Calculated properties

With ωB97M-V/SMD//B3LYP-D4 with 12 explicit outer waters, we obtain for the aqueous-phase reaction Ti(OH)4(H2O)2 → TiO(OH)3⁻ + 2 H2O + H⁺ (remark: this method missed its lab check; the method's mean absolute error on like measurements is 1.6 log units) an acidity constant pK_a at 25 °C of 5.5 and a standard-state reaction Gibbs free energy (25 °C) of 31.1 kJ/mol.
Calculations on the reaction acac* + HI* → Hacac* + I* on Mo(110) (Hacac: acetylacetone (enol), acac: acetylacetonate) with RPBE//rev-vdW-DF2 yield an E_act vs. separately adsorbed reactants of 0.18 eV.
Calculations on Pd_i diffusion in β-gallium oxide in C2/m, monoclinic (path: the lowest for long-range travel along one line, charge 0) with r2SCAN meta-GGA (remark: not checked against measurements) yield an Em(ΔV/V0 = -1.5%, hydrostatic strain) of 0.433 eV, an Em(ΔV/V0 = +1.5%, hydrostatic strain) of 0.467 eV, a hopping barrier for (001) biaxial strain of -2% of 0.426 eV, a hopping barrier for (001) biaxial strain of +2% of 0.494 eV, an Em under [100] uniaxial stress at -1% strain of 0.457 eV and an Em under [100] uniaxial stress at +1% strain of 0.447 eV.
Calculations on Rh(CH2CHCH2)3(g) + 9 HCOOH(g) → Rh(s) + 18 CO(g) + (33/2) H2(g) with RPBE//rev-vdW-DF2 (remark: this method missed its lab check, putting depositions too far uphill) yield an electronic contribution to the reaction energy of 18.21 eV, a reaction Gibbs energy at 200 °C with all gaseous species at partial pressures of 1 bar of -1.94 eV, a reaction Gibbs energy at 300 °C with all gaseous species at partial pressures of 1 bar of -5.28 eV and a reaction Gibbs energy at 400 °C with all gaseous species at partial pressures of 1 bar of -8.64 eV.